Simulation summary

Formula & Space group & Theory & Result \\
\hline
rhombohedral K$_3$AuSe$_2$ & R$\bar{3}$c & r2SCAN+rVV10 & electron effective mass in the ab plane 0.89 mₑ; electron m* (∥ c) 0.21 mₑ \\
rhombohedral BiIn$_2$CrO$_6$ & R3 & r2SCAN+U & electron effective mass in the ab plane 1.2 mₑ; electron m* (∥ c) 0.99 mₑ \\
hexagonal Tb$_3$WO$_6$(BO$_3$) & P6$_3$ & DFT-r2SCAN & electron effective mass in the ab plane 4.0 mₑ; electron m* (∥ c) 1.7 mₑ \\
monoclinic Li$_3$MnRhO$_6$ & C2 & r2SCAN+U & conduction-band effective mass at 2° from [10$\bar{1}$] 3.1 mₑ; electron effective mass along b 11 mₑ; effective electron mass m*$_e$ (∥ [101]) 12 mₑ \\
TlF & Pbcm & r2SCAN+rVV10 & electron m* (∥ c) 0.31 mₑ; electron effective mass along b 0.36 mₑ; electron effective mass along a 0.49 mₑ \\
Ba3AsP2 & P-62m & r2SCAN+rVV10 & electron effective mass in the ab plane 0.87 mₑ; electron m* (∥ c) 0.20 mₑ \\
monoclinic Ag$_3$GaS$_3$ & P2$_1$/c & DFT-r2SCAN & effective mass m$_n$* for electrons 13° away from the c axis 0.17 mₑ; electron effective mass along b 0.18 mₑ; conduction-band effective mass 13° off the bc-plane normal 0.25 mₑ \\
orthorhombic BaLaAuSe$_3$ & Cmcm & r2SCAN+rVV10 & electron effective mass along a 0.53 mₑ; electron m* (∥ c) 1.2 mₑ; electron effective mass along b 1.6 mₑ \\
monoclinic CuZrF$_6$ (copper(II) hexafluorozirconate) & C2/m & DFT-r2SCAN & electron effective mass along b 24 mₑ; electron effective mass along a 25 mₑ \\
monoclinic C$_4$H$_6$N$_4$ & C2/c & r2SCAN+rVV10 & conduction-band effective mass at 14° from [10$\bar{1}$] 1.9 mₑ; conduction-band effective mass at 4° from [101] 5.0 mₑ; electron effective mass along b 7.1 mₑ \\
triclinic strontium cobalt tungstate & No. 2 & r2SCAN+U & effective mass of electrons at an angle of 7° to the crystallographic a axis 1.5 mₑ; electron effective mass m* along a direction tilted 31° from the reciprocal axis b* 2.2 mₑ; m$_e$* at 8° from the ab-plane normal 4.3 mₑ \\
monoclinic C$_8$H$_{12}$CuN$_4$O$_6$V$_2$ & P2$_1$/c & r2SCAN+rVV10 & electron m* (∥ c) 28 mₑ \\
rhombohedral Cs$_2$Ti$_2$S$_9$ & R3 & r2SCAN+rVV10 & electron effective mass in the ab plane 16 mₑ; electron m* (∥ c) 1.1 mₑ \\
triclinic PbMo$_2$O$_5$(SeO$_3$)$_2$ & P$\bar{1}$ & r2SCAN+rVV10 & electron effective mass m$_e$* (11° off the b-axis) 2.5 mₑ; effective mass m$_n$* for electrons 12° away from the c axis 9.4 mₑ; conduction-band effective mass 12° off the bc-plane normal 40 mₑ \\
La2USe5 & Pnma & r2SCAN+rVV10 & electron effective mass along b 1.1 mₑ; electron effective mass along a 2.9 mₑ; electron m* (∥ c) 3.8 mₑ \\
tetragonal ZrW$_4$O$_{12}$ & I4/mmm & r2SCAN+U & electron effective mass in the ab plane 0.73 mₑ; electron m* (∥ c) 0.30 mₑ \\
fergusonite neodymium niobate & - & DFT-r2SCAN & m$_e$* at 20° from the ab-plane normal 0.89 mₑ; electron effective mass along b 1.9 mₑ; effective mass of electrons at an angle of 20° to the crystallographic a axis 2.0 mₑ \\
tetragonal Cu$_2$HgO$_4$ & I4$_1$/a & DFT-r2SCAN & electron effective mass in the ab plane 1.2 mₑ; electron m* (∥ c) 2.7 mₑ \\
LiScSi$_2$O$_6$ pyroxene & C2/c & DFT-r2SCAN & effective mass m$_n$* for electrons 12° away from the c axis 2.6 mₑ; conduction-band effective mass 12° off the bc-plane normal 5.9 mₑ; electron effective mass along b 6.0 mₑ \\
V2O3 & P1 & r2SCAN+U & effective mass m$_n$* for electrons 16° away from the c axis 14 mₑ; conduction-band effective mass at 24° from [110] 23 mₑ; conduction-band effective mass 21° off the bc-plane normal 32 mₑ \\
tetragonal ordered Ba$_{0.5}$Sr$_{0.5}$Nb$_2$O$_6$ & P4/mmm & DFT-r2SCAN & electron effective mass in the ab plane 0.45 mₑ; electron m* (∥ c) 0.46 mₑ \\
monoclinic Cs$_3$GdO$_3$ & C2/m & r2SCAN+rVV10 & conduction-band effective mass at 2° from [101] 0.44 mₑ; conduction-band effective mass at 4° from [10$\bar{1}$] 0.64 mₑ; electron effective mass along b 0.67 mₑ \\
CaMgSiO4 & Pnma & DFT-r2SCAN & electron effective mass along a 0.43 mₑ; electron m* (∥ c) 0.44 mₑ; electron effective mass along b 0.45 mₑ \\
monoclinic C$_{12}$H$_7$N$_3$OS & Cc & r2SCAN+rVV10 & electron m* (∥ c) 1.6 mₑ; electron effective mass along b 16 mₑ \\